{"formula": "gaseous Al(EtCp)Me2⁺", "case": "doublet, cation of: (ethylcyclopentadienyl)dimethylaluminium", "xc": "ωB97X-D3(BJ)", "shortest central atom–ligand distance d(Al–C) [Å]": 1.939, "longest Al–C distance from the central atom to a ligand [Å]": 2.639, "angle C-Al-C [°]": 127, "smallest C-Al-EtCp angle [degrees]": 109, "largest C-Al-EtCp angle [degrees]": 124}
{"formula": "gaseous AlMe3(C2H4)", "xc": "PBE0-D3(BJ)", "shortest Al–C bond distance between the central atom and a ligand [Å]": 1.968, "maximum centre–ligand Al–C bond distance [Å]": 2.636, "intrinsic atomic orbital charge on the central Al [e]": 1.10, "Q_Bader of the central Al [e]": 2.31}
{"formula": "gaseous AlMe3(py)⁺", "case": "doublet, cation of: trimethyl(pyridine)aluminium", "xc": "ωB97X-D3(BJ)", "shortest central atom–ligand distance d(Al–C) [Å]": 1.937, "longest Al–C distance from the central atom to a ligand [Å]": 2.366, "aluminum–nitrogen distance [Å]": 1.963, "minimum bond angle θ(C–Al–C) [°]": 99, "max. bond angle C-Al-C [°]": 133, "smallest C–Al–N valence angle [°]": 97}
{"formula": "gaseous Al(MeCp)I2", "xc": "PBE0-D3(BJ)", "shortest center-to-ligand Al-C bond length [Å]": 2.202, "longest Al–C coordination bond length at the Al centre [Å]": 2.251, "distance from the Al center to the coordinated I atom [Å]": 2.521, "IAO charge on the central Al [e]": 0.77, "atoms-in-molecules (AIM) charge of the central Al [e]": 2.27}
{"formula": "gaseous AlMe3(PH3)⁺", "case": "doublet, cation of: trimethyl(phosphine)aluminium", "xc": "ωB97X-D3(BJ)", "shortest central atom–ligand distance d(Al–C) [Å]": 1.931, "longest Al–C distance from the central atom to a ligand [Å]": 2.340, "aluminum–phosphorus distance [Å]": 2.491, "minimum bond angle θ(C–Al–C) [°]": 100, "max. bond angle C-Al-C [°]": 138, "smallest C–Al–P valence angle [°]": 97}
{"formula": "gaseous AlMe3(C2H4)⁻", "case": "doublet, anion of: (ethylene)trimethylaluminium", "xc": "ωB97X-D3(BJ)", "shortest central atom–ligand distance d(Al–C) [Å]": 2.021, "longest Al–C distance from the central atom to a ligand [Å]": 2.909, "minimum bond angle θ(C–Al–C) [°]": 110, "max. bond angle C-Al-C [°]": 111, "smallest C-Al-C2H4 angle [degrees]": 100, "largest C-Al-C2H4 angle [degrees]": 124}
{"formula": "gaseous Al(EtCp)Cl2", "xc": "PBE0-D3(BJ)", "shortest center-to-ligand Al-C bond length [Å]": 2.192, "longest Al–C coordination bond length at the Al centre [Å]": 2.234, "distance from the Al center to the coordinated Cl atom [Å]": 2.12, "IAO charge on the central Al [e]": 1.09, "atoms-in-molecules (AIM) charge of the central Al [e]": 2.42}
{"formula": "gaseous AlMe2(OSiMe3)⁻", "case": "doublet, anion of: dimethyl(trimethylsiloxo)aluminium", "xc": "ωB97X-D3(BJ)", "remark": "the ion is at best metastable", "shortest central atom–ligand distance d(Al–C) [Å]": 2.002, "longest Al–C distance from the central atom to a ligand [Å]": 2.012, "aluminum–oxygen distance [Å]": 1.779, "angle C-Al-C [°]": 112, "smallest C–Al–O valence angle [°]": 108, "θ_max(C–Al–O) [°]": 109}
{"formula": "gaseous AlMe2(nBu)", "xc": "PBE0-D3(BJ)", "shortest Al–C bond distance between the central atom and a ligand [Å]": 1.962, "maximum centre–ligand Al–C bond distance [Å]": 1.970, "intrinsic atomic orbital charge on the central Al [e]": 1.12, "Q_Bader of the central Al [e]": 2.30}